Computed values

Q: What does PBEsol give for a Li_Au center (12-fold site) in Au-Ag-Cu compound Au4AgCu2 [#55] (1 in 16)?
A: The substitutional energy is -0.9 eV.

Q: What does PBEsol give for a P_B center in lanthanum iridium boride (LaIr4B4) [#86] (1 in 16)?
A: The substitutional energy is 0.5 eV.

Task: estimate the r2SCAN+rVV10 result for a Te_S center (site 1 of 3) in HfSn3S4Se4 [#1] (1 in 12) (remark: doubtful: it includes the strain energy of another functional's geometry).
Answer: substitutional energy 1.1 eV

Q: What does HSE06 give for a Mg_Bi center (site 1 of 3) in ordered Hf0.25Zr0.75Bi [#59] (1 in 16)?
A: The substitutional energy is 1.0 eV.

Q: What does r2SCAN give for a Se_O center (next to 2 Ge and 1 Sn) in ordered Sn0.5Ge0.5O2 [#65] (1 in 16)?
A: The substitutional energy is 5.3 eV.

Q: What does PET-OMat-S (machine-learned potential) give for Zr substituting for Ir in B2 IrAl [Pm-3m] (1 in 16)?
A: The substitutional energy is 2.7 eV.

Task: estimate the r2SCAN+SOC result for a Zn_Si center in hafnium silicide (Hf2Si) [#140] (1 in 8) (remark: doubtful: it includes the strain energy of another functional's geometry).
Answer: substitutional energy 2.0 eV

Q: What does GAM give for a Te_Mg center in MgCu2SiS4 [#31] (1 in 4)?
A: The substitutional energy is 3.8 eV.

Q: What does PET-MAD-S 1.6 (machine-learned potential) give for a S_P center (next to 4 Al) in In2Al3P2As3 [#8] (1 in 6)?
A: The substitutional energy is -0.2 eV.

Task: estimate the HSE06 result for Ti substituting for Cr in PdCr2Te4 [I41/amd] (1 in 8) (remark: doubtful: it includes the strain energy of another functional's geometry).
Answer: substitutional energy -1.1 eV

Q: What does r2SCAN give for a Cd_Zn center in ilmenite-type ZnSiO3 [#148] (1 in 8)?
A: The substitutional energy is 1.2 eV.

Q: What does MACE-MPA-0+D3(BJ) (machine-learned potential) give for a Ga_Hg center in Cd5HgSeTe5 [#156] (1 in 4)?
A: The substitutional energy is 0.0 eV.

Q: What does PET-OMat-S (machine-learned potential) give for Cr substituting for Mo in Mo3S4 [R-3] (1 in 12)?
A: The substitutional energy is 0.2 eV.

Task: estimate the MS1 result for a Pb_Al center in indium gallium aluminum arsenide (In3Ga2AlAs6) [#6] (1 in 4) (remark: doubtful: it includes the strain energy of another functional's geometry).
Answer: substitutional energy 1.8 eV

Task: estimate the r2SCAN+SOC result for a Ge_As center in TaNbCAs [#164] (1 in 8).
Answer: substitutional energy 0.6 eV

Q: What does HSE06 give for As substituting for P (4-fold site) in MgP4 [P-1] (1 in 24) (remark: doubtful: the cell isn't fully relaxed)?
A: The substitutional energy is 0.2 eV.